Relaxed structures from a DFT study of these cases:
- an O vacancy with added 2 H near the interface of amorphous HfO2 on amorphous SiO2
- an O vacancy near the interface of amorphous HfO2 on amorphous SiO2

They can include metastable forms and reference structures, such as a clean host or a free molecule. Learned potentials proposed many of the starting structures, and made any amorphous part.

A periodic cell (H2Hf40O149Si35, charge +4), relaxed in HSE06:
226
Lattice="11 0 0 0 11 0 0 0 24.3671" pbc="T T T"
Si 8.149 2.399 0.27
O 7.265 3.835 0.338
Hf 3.312 10.658 0.346
O 1.268 3.046 0.443
O 0.995 8.629 0.561
Hf 4.456 7.537 0.887
O 7.154 1.272 0.952
O 9.168 8.822 1.073
O 9.452 2.829 1.174
O 6.336 8.131 1.164
Hf 10.833 10.224 1.209
Hf 0.049 4.473 1.272
O 1.585 0.25 1.406
O 8.715 6.225 1.384
Hf 7.398 10.092 1.389
O 9.219 0.203 2.045
O 4.026 0.764 1.996
O 3.423 9.208 2.038
Hf 2.291 2.093 2.082
O 4.159 3.196 2.423
O 0.287 6.292 2.41
O 3.441 6.677 2.428
Hf 7.759 4.87 2.573
Hf 5.704 1.856 2.732
O 1.716 4.136 2.711
Hf 9.494 7.638 2.793
O 0.143 8.974 2.912
O 6.017 10.68 2.926
O 7.464 2.887 3.064
O 9.766 4.242 3.138
Hf 1.801 7.786 3.118
O 7.922 8.932 3.12
O 0.359 1.904 3.163
Hf 9.311 1.881 3.179
Hf 3.706 4.903 3.44
O 5.852 5.161 3.374
Hf 3.823 10.481 3.648
O 8.093 6.311 3.934
O 2.572 1.041 4.04
Hf 0.15 5.191 4.357
O 8.167 0.463 4.468
O 2.835 8.835 4.545
O 5.279 1.754 4.643
O 2.002 6.136 4.556
O 10.479 7.198 4.616
Hf 7.003 9.735 4.611
Hf 1.05 1.83 5.146
O 3.705 3.867 5.204
O 6.128 7.977 5.21
O 9.916 2.174 5.297
H 6.976 3.312 5.273
Hf 6.5 6.025 5.255
O 4.973 10.111 5.281
O 1.15 3.851 5.506
O 4.444 6.191 5.473
O 7.403 4.074 5.687
O 8.643 9.213 5.85
O 0.269 0.059 5.912
O 9.953 5.228 6.094
Hf 4.202 8.247 6.071
Hf 9.253 0.224 6.16
Hf 4.334 2.346 6.362
Hf 9.642 7.354 6.396
Hf 2.643 5.205 6.47
H 5.098 10.871 6.527
O 2.411 1.714 6.718
Hf 9.161 3.461 6.778
O 7.797 6.558 6.883
O 8.094 1.603 7.125
O 0.372 8.034 7.16
O 5.071 0.504 7.318
O 3.058 7.048 7.319
O 2.723 9.917 7.41
Hf 0.762 9.999 7.611
O 5.714 2.951 7.732
O 10.909 3.064 7.949
O 3.331 3.805 7.879
O 1.175 5.469 7.944
O 5.037 8.758 7.864
O 9.685 10.434 7.965
O 5.622 5.817 8.27
Hf 6.644 1.286 8.591
Hf 1.794 2.285 8.628
O 8.686 4.209 8.602
Hf 1.697 7.295 8.819
O 0.784 0.58 8.935
Hf 7.648 6.066 8.867
Hf 3.985 10.317 8.961
O 9.685 6.571 9.059
Hf 4.937 4.157 9.312
Hf 10.745 4.695 9.263
O 3.463 1.346 9.396
Hf 4.874 7.414 9.389
O 0.501 8.883 9.513
O 3.162 8.54 9.617
O 6.089 10.555 9.556
O 8.39 1.461 9.735
O 6.932 7.714 9.712
Hf 9.89 0.083 9.911
O 3.551 5.926 9.927
O 5.941 2.379 10.175
O 1.294 3.526 10.263
O 6.745 4.808 10.274
O 0.895 6.202 10.445
O 9.053 9.372 10.648
Hf 7.924 3.226 10.767
Hf 10.354 7.729 10.831
O 9.831 3.854 10.976
Hf 7.038 9.379 11.042
O 3.87 3.718 11.051
O 3.861 10.634 11.239
O 5.099 8.406 11.261
O 10.7 0.968 11.385
Hf 4.117 1.717 11.458
Hf 2.502 5.137 11.572
O 8.908 6.689 11.783
O 7.352 0.025 12.034
Hf 0.217 2.703 12.034
Si 4.171 9.371 12.22
O 2.304 1.933 12.362
O 0.354 7.849 12.486
O 7.779 2.569 12.554
O 5.396 1.573 12.89
O 7.26 8.243 12.93
Si 6.978 1.237 13.044
O 1.062 4.415 13.024
O 3.483 5.969 13.029
O 2.936 8.757 13.03
Si 8.388 7.061 13.254
O 5.272 9.787 13.363
Si 1.845 1.48 13.911
O 0.334 2.004 13.886
O 1.995 10.912 13.993
O 7.731 5.856 14.082
Si 0.066 7.643 14.066
Si 6.188 8.698 14.146
O 9.46 7.81 14.199
O 9.692 4.218 14.257
Si 4.343 6.08 14.404
O 5.377 7.349 14.38
Si 2.301 9.408 14.401
O 7.453 0.873 14.523
Si 0.269 4.632 14.511
O 5.075 4.647 14.596
O 0.466 6.215 14.668
O 2.838 2.206 14.915
O 0.927 8.73 14.862
Si 8.415 4.795 15.123
O 7.107 9.376 15.271
O 3.366 9.335 15.6
O 7.241 3.832 15.699
Si 7.71 10.854 15.728
O 3.52 6.345 15.779
O 0.721 3.934 15.879
Si 5.629 3.937 15.961
O 9.245 10.953 16.235
O 4.979 2.484 16.271
Si 3.435 2.033 16.416
O 9.117 5.505 16.386
O 3.135 0.544 16.927
O 0.335 1.452 16.899
O 6.841 0.289 16.994
Si 3.386 9.974 17.093
Si 0.927 2.965 17.166
O 5.12 4.85 17.211
Si 4.265 6.236 17.229
O 2.53 2.952 17.391
Si 10.037 0.65 17.48
O 5.395 7.366 17.471
O 4.806 9.854 17.766
Si 8.977 5.71 17.979
O 2.42 9.115 18.056
Si 6.22 10.414 18.175
O 9.201 1.776 18.322
O 7.719 6.607 18.276
O 3.162 6.513 18.377
O 0.196 3.482 18.515
O 10.285 6.453 18.543
Si 6.523 7.57 18.609
O 7.075 9.092 18.557
O 10.34 10.498 18.584
O 8.727 4.311 18.739
Si 9.726 3.107 19.092
Si 2.643 7.885 19.095
O 6.101 0.378 19.438
O 1.251 7.609 19.793
Si 10.736 7.148 19.914
O 5.994 7.171 20.095
Si 9.906 10.1 20.094
O 3.663 8.306 20.304
O 9.868 8.488 20.252
O 8.477 10.732 20.539
Si 7.082 0.536 20.679
O 9.735 2.924 20.726
O 7.291 2.111 20.9
O 10.652 6.043 21.129
Si 4.802 7.505 21.119
O 0.021 10.739 21.105
Si 8.446 2.88 21.69
O 4.151 6.157 21.76
O 6.238 0.002 21.95
O 7.911 4.337 22.157
O 5.454 8.459 22.306
Si 0.57 0.205 22.522
O 1.212 1.706 22.47
O 1.242 7.355 22.648
Si 10.876 6.427 22.68
O 2.76 3.98 22.801
O 5.337 4.077 22.888
Si 4.016 5.035 22.925
Si 6.075 9.804 22.96
O 1.85 10.16 22.955
O 8.634 2.106 23.134
O 9.613 7.33 23.075
Si 6.792 4.619 23.278
Si 2.125 2.632 23.437
Si 1.752 8.568 23.519
O 6.756 6.166 23.626
O 7.518 9.478 23.672
O 10.565 10.963 23.746
O 0.012 5.295 23.855
O 3.328 8.557 23.922
O 3.188 1.652 24.187
Hf 8.073 7.521 24.175
O 4.011 5.841 24.335
O 5.266 10.322 24.287

A periodic cell (H2Hf40O149Si35, charge +3, net moment 1 μB), relaxed in HSE06:
226
Lattice="11 0 0 0 11 0 0 0 24.3671" pbc="T T T"
Hf 8.047 7.416 -0.001
Si 8.044 2.366 0.203
O 7.086 3.706 0.193
Hf 3.276 10.736 0.285
O 1.176 3.27 0.544
O 0.859 8.609 0.492
Hf 4.345 7.571 0.903
O 7.114 1.228 0.966
Hf 10.65 4.656 1.027
O 9.346 2.815 1.105
O 6.256 8.062 1.2
Hf 10.822 10.206 1.206
O 8.776 5.827 1.255
O 1.544 0.248 1.41
O 9.037 8.703 1.369
Hf 7.298 10.071 1.448
O 3.969 0.856 1.923
O 3.436 9.261 1.883
O 9.197 0.15 2.042
Hf 2.288 2.191 2.085
O 0.572 5.95 2.261
O 4.296 3.289 2.43
O 3.422 6.691 2.496
Hf 5.713 1.901 2.704
Hf 7.864 4.927 2.8
O 5.844 10.768 2.906
O 7.454 2.938 3.036
O 0.183 9.031 2.967
Hf 9.303 1.887 3.124
O 0.338 1.891 3.152
O 1.984 3.923 3.162
O 9.766 4.17 3.189
Hf 1.621 7.57 3.215
O 7.566 9.112 3.271
Hf 9.347 8.21 3.405
O 5.977 5.309 3.524
Hf 3.672 10.461 3.494
Hf 3.831 4.938 3.569
O 2.6 1.09 3.999
O 8.216 6.517 4.065
Hf 0.371 4.931 4.24
O 8.171 0.526 4.38
O 10.827 7.009 4.447
O 2.736 8.762 4.462
O 5.446 1.726 4.679
O 2.113 6.024 4.665
Hf 6.675 10.091 4.732
Hf 1.089 1.79 5.124
O 4.685 10.164 5.182
O 9.957 2.139 5.289
H 6.933 3.497 5.392
O 3.906 3.891 5.355
Hf 6.552 6.237 5.362
O 4.5 6.327 5.419
O 9.238 8.952 5.351
O 6.161 8.211 5.463
O 1.248 3.757 5.669
O 7.511 4.226 5.659
O 0.305 0.005 5.82
O 10.08 5.146 5.996
Hf 4.065 8.324 6.003
Hf 9.224 0.175 6.072
Hf 4.428 2.176 6.349
Hf 9.879 7.173 6.291
Hf 2.728 5.146 6.534
O 2.455 1.611 6.721
Hf 9.229 3.434 6.749
O 7.972 6.662 6.926
O 8.194 1.629 7.103
O 0.513 7.948 7.132
O 3.192 7 7.388
O 2.8 9.725 7.377
O 5.044 0.513 7.499
Hf 0.81 9.962 7.473
O 5.815 2.947 7.659
H 6.11 8.948 7.708
O 9.703 10.295 7.846
O 5.182 8.732 7.86
O 10.939 3.05 7.994
O 3.358 3.717 7.972
O 1.238 5.456 7.985
O 5.709 5.801 8.248
Hf 6.688 1.217 8.473
Hf 1.823 2.273 8.583
O 8.749 4.208 8.577
O 0.807 0.517 8.785
Hf 1.77 7.304 8.818
Hf 7.731 6.048 8.871
Hf 4.046 10.398 8.96
O 9.764 6.529 9.123
Hf 5.022 4.091 9.274
Hf 10.8 4.675 9.289
O 3.369 1.289 9.495
Hf 4.913 7.347 9.485
O 0.549 8.875 9.479
O 3.287 8.531 9.595
O 6.137 10.468 9.572
O 8.443 1.366 9.706
O 6.971 7.689 9.716
Hf 9.97 0.023 9.789
O 3.642 5.878 9.962
O 5.969 2.3 10.104
O 1.338 3.517 10.286
O 6.813 4.748 10.256
O 0.991 6.213 10.472
O 9.105 9.368 10.621
Hf 7.961 3.13 10.715
Hf 10.412 7.73 10.817
O 3.945 3.685 11.041
O 9.849 3.809 10.971
Hf 7.103 9.365 11.045
O 10.797 0.937 11.256
O 5.162 8.345 11.33
O 3.955 10.606 11.256
Hf 4.142 1.701 11.472
Hf 2.544 5.079 11.568
O 8.939 6.722 11.775
Hf 0.24 2.656 11.996
O 7.356 10.977 12.095
Si 4.226 9.344 12.242
O 2.337 1.927 12.375
O 7.828 2.516 12.524
O 0.364 7.886 12.495
O 5.427 1.584 12.908
O 1.081 4.377 13.011
O 3.512 5.951 13.026
O 7.288 8.248 12.963
O 2.95 8.745 13.005
Si 6.999 1.221 13.066
Si 8.41 7.056 13.248
O 5.275 9.773 13.424
Si 1.85 1.468 13.907
O 0.332 1.971 13.857
O 7.742 5.825 14.031
O 1.988 10.899 13.972
Si 0.078 7.638 14.064
O 9.474 7.781 14.222
Si 6.218 8.694 14.18
O 9.71 4.199 14.259
Si 4.365 6.072 14.401
O 5.414 7.333 14.412
Si 2.305 9.395 14.368
Si 0.288 4.619 14.485
O 7.442 0.891 14.567
O 5.091 4.635 14.595
O 0.493 6.202 14.629
O 2.836 2.195 14.919
O 0.945 8.715 14.868
Si 8.422 4.788 15.094
O 7.133 9.387 15.305
O 3.379 9.342 15.554
O 7.255 3.828 15.693
O 3.526 6.33 15.769
Si 7.75 10.861 15.754
O 0.752 3.96 15.869
Si 5.644 3.927 15.957
O 9.309 10.974 16.19
O 4.998 2.469 16.262
O 9.099 5.55 16.337
Si 3.449 2.032 16.413
O 3.134 0.55 16.931
O 0.379 1.497 16.856
Si 3.415 9.979 17.04
O 6.974 0.279 17.089
Si 0.963 3.001 17.16
O 5.124 4.839 17.205
Si 4.251 6.216 17.227
Si 10.074 0.71 17.431
O 2.567 2.978 17.385
O 5.359 7.359 17.502
O 4.876 9.868 17.607
Si 8.976 5.767 17.927
O 2.466 9.117 18.007
O 9.22 1.849 18.233
Si 6.235 10.393 18.194
O 7.681 6.595 18.261
O 3.13 6.491 18.36
O 10.265 6.589 18.42
O 0.236 3.499 18.52
Si 6.487 7.539 18.645
O 7.038 9.059 18.626
O 10.407 10.602 18.565
O 8.786 4.374 18.703
Si 9.743 3.145 19.062
Si 2.649 7.892 19.055
O 5.999 0.315 19.477
O 1.24 7.652 19.73
Si 10.702 7.265 19.807
O 5.956 7.109 20.117
Si 9.915 10.218 20.058
O 3.679 8.344 20.238
O 9.873 8.611 20.174
O 8.463 10.823 20.427
Si 7.041 0.545 20.666
O 9.676 2.927 20.685
O 7.212 2.129 20.833
O 10.493 6.184 21.01
Si 4.764 7.528 21.117
O 10.972 10.863 21.12
Si 8.373 2.883 21.642
O 4.011 6.239 21.748
O 6.339 10.98 21.998
O 7.827 4.335 22.093
O 5.432 8.483 22.28
O 1.085 7.507 22.523
Si 0.466 0.298 22.572
O 1.032 1.83 22.587
Si 10.713 6.588 22.552
O 2.628 4.071 22.794
O 5.222 4.159 22.773
Si 3.905 5.103 22.905
Si 6.102 9.771 22.99
O 1.77 10.266 22.972
O 8.566 2.073 23.066
O 9.474 7.455 23.075
Si 6.698 4.608 23.221
Si 1.97 2.781 23.514
Si 1.662 8.633 23.475
O 10.856 5.352 23.602
O 6.739 6.147 23.623
O 7.493 9.399 23.775
O 10.455 10.964 23.765
O 3.235 8.591 23.852
O 3.044 1.79 24.23
O 3.924 5.885 24.32
O 5.233 10.325 24.263

A periodic cell (H2Hf40O149Si35, charge +3, net moment 1 μB), relaxed in HSE06:
226
Lattice="11 0 0 0 11 0 0 0 24.3671" pbc="T T T"
O 4.022 5.875 -0.001
Si 8.143 2.439 0.261
O 7.285 3.875 0.299
Hf 3.331 10.707 0.321
O 1.332 3.085 0.443
O 0.974 8.692 0.501
Hf 4.406 7.591 0.94
O 7.145 1.326 0.973
O 9.478 2.843 1.129
O 9.165 8.858 1.09
Hf 0.048 4.468 1.237
O 6.296 8.156 1.151
Hf 10.847 10.269 1.167
O 1.599 0.306 1.375
Hf 7.397 10.142 1.417
O 8.627 6.313 1.484
O 9.224 0.242 1.966
O 4.026 0.836 1.987
O 3.495 9.28 1.981
Hf 2.303 2.132 2.117
O 0.317 6.245 2.332
O 4.184 3.264 2.478
O 3.378 6.73 2.487
Hf 7.783 4.965 2.725
Hf 5.715 1.895 2.754
O 1.698 4.12 2.767
Hf 9.446 7.76 2.847
O 0.129 9.025 2.883
O 5.981 10.722 2.949
O 7.455 2.962 3.038
Hf 9.296 1.905 3.144
O 9.756 4.244 3.121
O 7.877 9.005 3.12
O 0.354 1.901 3.153
Hf 1.656 7.711 3.249
Hf 3.749 4.972 3.51
O 5.883 5.282 3.475
Hf 3.812 10.482 3.603
O 2.581 1.06 4.038
O 8.183 6.41 4.107
O 8.188 0.528 4.329
Hf 0.216 5.097 4.303
O 10.74 7.181 4.499
O 2.799 8.839 4.532
O 2.046 6.066 4.606
O 5.319 1.785 4.677
Hf 6.95 9.814 4.685
Hf 1.02 1.784 5.137
O 3.73 3.885 5.247
O 9.906 2.185 5.278
O 6.129 8.032 5.327
O 4.904 10.126 5.274
H 6.932 3.354 5.395
Hf 6.494 6.088 5.396
O 1.167 3.796 5.532
O 4.435 6.226 5.503
O 8.835 9.103 5.599
O 7.433 4.126 5.691
O 0.206 0.022 5.834
O 9.983 5.221 5.985
Hf 9.118 0.241 6.11
Hf 4.147 8.276 6.088
Hf 9.662 7.353 6.205
Hf 4.308 2.313 6.353
Hf 2.634 5.178 6.516
H 5.049 10.851 6.562
O 2.379 1.657 6.719
Hf 9.21 3.481 6.757
O 7.883 6.589 6.931
O 8.113 1.705 7.119
O 0.31 8.015 7.143
O 4.969 0.468 7.354
O 3.046 7.024 7.354
O 2.661 9.796 7.421
Hf 0.686 10.009 7.507
O 5.706 2.901 7.697
O 3.312 3.755 7.903
O 5.001 8.742 7.884
O 9.621 10.42 7.91
O 10.933 3.076 7.96
O 1.152 5.478 7.959
O 5.668 5.781 8.216
Hf 6.652 1.209 8.511
Hf 1.782 2.252 8.616
O 8.728 4.205 8.597
Hf 1.621 7.347 8.776
O 0.755 0.544 8.862
Hf 7.689 6.046 8.887
Hf 3.936 10.264 8.982
O 9.701 6.512 9.217
Hf 4.97 4.109 9.306
Hf 10.761 4.679 9.304
O 3.411 1.282 9.415
Hf 4.867 7.361 9.373
O 0.418 8.922 9.507
O 3.129 8.464 9.647
O 6.045 10.512 9.573
O 8.381 1.361 9.706
O 6.915 7.664 9.738
Hf 9.907 10.979 9.867
O 3.668 5.823 9.952
O 5.944 2.306 10.123
O 6.769 4.74 10.249
O 1.31 3.511 10.281
O 0.966 6.225 10.46
Hf 7.936 3.134 10.714
O 9.021 9.319 10.663
Hf 10.353 7.712 10.876
O 3.888 3.647 11.047
O 9.83 3.794 10.982
Hf 7.006 9.356 11.033
O 3.82 10.572 11.246
O 10.7 0.939 11.319
O 5.082 8.353 11.265
Hf 4.117 1.661 11.435
Hf 2.53 5.092 11.546
O 8.946 6.662 11.866
Hf 0.226 2.651 12.017
O 7.345 10.98 12.054
Si 4.152 9.313 12.221
O 2.309 1.881 12.359
O 7.772 2.531 12.521
O 0.352 7.888 12.53
O 5.389 1.539 12.88
O 7.258 8.222 12.95
Si 6.97 1.21 13.033
O 1.053 4.377 13.013
O 3.484 5.923 13.03
O 2.935 8.7 13.061
Si 8.397 7.063 13.312
O 5.255 9.756 13.353
Si 1.847 1.436 13.904
O 0.33 1.947 13.871
O 1.998 10.868 14.008
Si 0.064 7.643 14.1
Si 6.175 8.679 14.145
O 7.733 5.868 14.151
O 9.68 4.193 14.268
O 9.461 7.826 14.26
Si 4.338 6.053 14.401
O 5.364 7.329 14.384
Si 2.315 9.369 14.427
O 7.436 0.875 14.525
Si 0.262 4.61 14.486
O 5.084 4.629 14.606
O 0.45 6.192 14.654
O 2.834 2.171 14.912
O 0.953 8.691 14.923
Si 8.421 4.777 15.151
O 7.08 9.372 15.274
O 3.396 9.322 15.616
O 7.243 3.816 15.726
Si 7.683 10.85 15.725
O 3.513 6.318 15.778
O 0.728 3.916 15.854
Si 5.631 3.924 15.973
O 9.218 10.952 16.235
O 4.973 2.473 16.277
Si 3.43 2.016 16.412
O 9.142 5.465 16.415
O 3.138 0.53 16.937
O 0.324 1.448 16.88
O 6.807 0.283 16.989
Si 0.921 2.958 17.147
Si 3.387 9.961 17.107
O 5.118 4.84 17.221
Si 4.262 6.226 17.226
O 2.523 2.939 17.382
Si 10.026 0.652 17.468
O 5.391 7.362 17.454
O 4.79 9.842 17.819
Si 8.976 5.703 17.999
O 2.402 9.101 18.049
Si 6.216 10.405 18.183
O 9.2 1.781 18.316
O 7.7 6.588 18.261
O 3.166 6.508 18.378
O 0.194 3.482 18.496
O 7.083 9.083 18.535
O 10.267 6.475 18.557
Si 6.516 7.565 18.597
O 10.345 10.5 18.565
O 8.733 4.313 18.776
Si 9.734 3.103 19.099
Si 2.642 7.879 19.096
O 6.112 0.367 19.446
O 1.255 7.59 19.795
Si 10.732 7.165 19.927
O 5.984 7.184 20.083
Si 9.929 10.129 20.087
O 3.661 8.324 20.293
O 9.891 8.521 20.262
O 8.497 10.753 20.526
Si 7.105 0.56 20.673
O 9.762 2.913 20.729
O 7.315 2.139 20.846
O 10.62 6.073 21.142
Si 4.809 7.546 21.122
O 0.052 10.794 21.067
Si 8.455 2.891 21.679
O 4.156 6.216 21.787
O 6.285 0.059 21.965
O 7.923 4.353 22.118
O 5.473 8.532 22.265
Si 0.601 0.253 22.492
O 1.234 1.759 22.453
O 1.233 7.38 22.635
Si 10.858 6.463 22.692
O 2.777 4.033 22.795
O 5.348 4.126 22.875
Si 4.032 5.086 22.948
O 1.875 10.198 22.906
Si 6.096 9.851 22.963
O 8.603 2.109 23.118
O 9.605 7.36 23.118
Si 6.816 4.651 23.252
Si 2.168 2.668 23.422
Si 1.76 8.608 23.485
O 6.79 6.205 23.558
O 10.585 0.01 23.701
O 7.524 9.509 23.69
O 10.987 5.296 23.83
O 3.333 8.584 23.896
O 3.244 1.678 24.118
Hf 8.05 7.555 24.214
O 5.28 10.382 24.271

A periodic cell (H2Hf40O149Si35, charge +2), relaxed in HSE06:
226
Lattice="11 0 0 0 11 0 0 0 24.3671" pbc="T T T"
Hf 8.057 7.414 0.009
Si 7.972 2.377 0.196
O 7.056 3.745 0.162
Hf 3.303 10.732 0.232
O 0.763 8.717 0.497
O 1.2 3.24 0.554
O 7 1.27 0.936
Hf 4.327 7.578 0.891
O 9.287 2.804 1.095
Hf 10.648 4.607 1.064
O 6.243 8.014 1.185
O 1.624 0.214 1.319
O 8.784 5.827 1.28
Hf 10.798 10.337 1.335
O 9.012 8.687 1.376
Hf 7.233 10.062 1.438
O 3.963 0.863 1.896
O 3.456 9.254 1.876
O 8.991 0.112 1.978
Hf 2.204 2.067 2.071
O 0.625 5.838 2.292
O 4.119 3.346 2.527
O 3.437 6.675 2.489
Hf 5.614 1.935 2.698
Hf 7.865 4.927 2.813
O 5.833 10.775 2.916
O 0.134 1.372 2.967
O 7.356 2.974 3.012
O 0.166 9.029 2.969
Hf 9.211 1.839 3.101
O 9.725 4.13 3.194
Hf 1.629 7.565 3.255
O 7.52 9.072 3.26
O 1.466 3.426 3.414
Hf 9.319 8.197 3.38
Hf 3.688 10.425 3.501
O 5.997 5.343 3.597
Hf 3.984 5.049 3.679
O 2.529 0.988 3.946
O 8.239 6.479 4.13
Hf 0.307 4.928 4.304
O 8.143 0.526 4.386
O 10.854 7.035 4.432
O 2.747 8.727 4.468
O 5.316 1.688 4.633
O 2.142 5.929 4.598
Hf 6.676 10.061 4.748
Hf 1.086 1.914 4.997
O 9.96 2.236 5.208
O 4.695 10.147 5.192
O 3.825 3.867 5.345
O 9.225 8.994 5.298
Hf 6.597 6.246 5.497
O 4.532 6.293 5.489
O 6.179 8.195 5.466
O 0.279 0.098 5.774
O 1.169 3.833 5.829
O 7.449 4.299 6.024
O 10.026 5.219 5.989
Hf 9.223 0.244 6.061
Hf 4.135 8.349 6.125
Hf 4.389 2.158 6.333
Hf 9.865 7.258 6.271
H 6.769 3.744 6.486
Hf 2.679 5.128 6.575
H 7.401 10.496 6.563
O 2.396 1.644 6.651
Hf 9.295 3.474 6.783
O 8.021 6.807 6.992
O 8.254 1.709 7.111
O 0.482 8.014 7.131
O 3.104 7.002 7.369
O 2.772 9.758 7.356
Hf 0.806 10.044 7.389
O 5.009 0.542 7.497
O 5.838 2.961 7.576
O 9.711 10.321 7.803
O 5.075 8.734 7.901
O 3.368 3.707 7.966
O 1.206 5.481 8.026
O 10.934 3.065 8.059
O 5.762 5.805 8.177
Hf 6.702 1.173 8.423
Hf 1.828 2.273 8.557
O 8.79 4.23 8.626
O 0.807 0.529 8.752
Hf 1.71 7.372 8.81
Hf 7.759 6.066 8.889
Hf 4.057 10.323 8.927
O 9.78 6.537 9.203
Hf 5.044 4.11 9.267
Hf 10.813 4.692 9.346
Hf 4.928 7.38 9.381
O 3.355 1.278 9.462
O 0.474 8.939 9.501
O 3.204 8.494 9.641
O 6.143 10.497 9.583
O 8.451 1.31 9.687
O 6.974 7.645 9.783
Hf 10.006 10.955 9.774
O 3.727 5.829 9.931
O 5.98 2.288 10.024
O 6.824 4.722 10.233
O 1.369 3.529 10.299
O 1.029 6.252 10.501
O 9.08 9.345 10.635
Hf 7.983 3.091 10.665
Hf 10.406 7.745 10.859
O 3.97 3.661 11.026
O 9.861 3.782 11.002
Hf 7.074 9.371 11.024
O 10.804 0.926 11.225
O 3.912 10.59 11.232
O 5.144 8.357 11.28
Hf 4.139 1.673 11.414
Hf 2.583 5.083 11.518
O 8.98 6.695 11.843
Hf 0.268 2.635 11.978
O 7.379 10.948 12.125
Si 4.199 9.325 12.203
O 2.354 1.895 12.363
O 7.813 2.506 12.486
O 0.356 7.937 12.536
O 5.423 1.558 12.86
Si 6.995 1.214 13.045
O 1.087 4.363 13.005
O 3.523 5.937 13.009
O 7.283 8.23 12.966
O 2.945 8.72 13.003
Si 8.415 7.063 13.29
O 5.255 9.756 13.384
O 0.342 1.945 13.842
Si 1.861 1.445 13.89
O 1.99 10.877 13.983
O 7.744 5.843 14.091
Si 0.072 7.645 14.094
Si 6.197 8.691 14.154
O 9.7 4.183 14.264
O 9.469 7.803 14.271
Si 4.363 6.063 14.384
O 5.4 7.33 14.411
Si 2.316 9.372 14.368
Si 0.285 4.605 14.462
O 7.418 0.921 14.568
O 5.096 4.63 14.595
O 0.47 6.189 14.623
O 2.834 2.183 14.911
O 0.971 8.689 14.912
Si 8.429 4.776 15.115
O 7.091 9.403 15.289
O 3.404 9.333 15.548
O 7.251 3.825 15.717
O 3.51 6.314 15.748
Si 7.7 10.875 15.745
O 0.744 3.941 15.853
Si 5.637 3.924 15.961
O 9.252 10.966 16.221
O 4.981 2.471 16.27
Si 3.433 2.025 16.405
O 9.129 5.502 16.369
O 3.124 0.539 16.919
O 0.34 1.482 16.863
Si 3.391 9.967 17.034
O 6.895 0.286 17.069
Si 0.935 2.987 17.146
O 5.103 4.836 17.206
Si 4.23 6.213 17.207
Si 10.034 0.703 17.448
O 2.538 2.956 17.383
O 5.338 7.356 17.477
O 4.821 9.845 17.673
Si 8.965 5.757 17.946
O 2.41 9.106 17.974
O 9.181 1.851 18.238
O 7.657 6.588 18.222
Si 6.2 10.388 18.192
O 3.106 6.492 18.337
O 0.205 3.495 18.505
O 10.238 6.591 18.458
Si 6.47 7.54 18.614
O 7.03 9.058 18.589
O 10.375 10.611 18.599
O 8.762 4.379 18.749
Si 2.623 7.893 19.031
Si 9.719 3.139 19.07
O 5.973 0.302 19.482
O 1.232 7.648 19.74
Si 10.696 7.258 19.842
O 5.943 7.12 20.091
Si 9.884 10.216 20.092
O 3.669 8.357 20.195
O 9.871 8.608 20.209
O 8.415 10.791 20.437
Si 7.008 0.537 20.673
O 9.662 2.902 20.69
O 7.191 2.122 20.817
O 10.516 6.166 21.038
Si 4.741 7.536 21.084
O 10.897 10.883 21.178
Si 8.348 2.875 21.636
O 3.979 6.249 21.704
O 6.3 10.983 22.008
O 7.813 4.337 22.057
O 5.394 8.489 22.254
Si 0.434 0.33 22.616
O 1.011 1.86 22.578
Si 10.72 6.565 22.588
O 1.076 7.502 22.575
O 5.211 4.188 22.726
O 2.615 4.085 22.781
Si 3.889 5.122 22.873
O 1.739 10.286 22.949
Si 6.108 9.745 22.978
O 8.51 2.071 23.061
O 9.47 7.43 23.073
Si 6.686 4.635 23.183
Si 1.984 2.78 23.499
Si 1.594 8.678 23.509
O 10.856 5.33 23.64
O 6.744 6.172 23.574
O 7.499 9.369 23.741
O 10.464 0.055 23.853
O 3.18 8.616 23.863
O 3.077 1.77 24.147
O 3.912 5.905 24.282
O 5.269 10.27 24.286
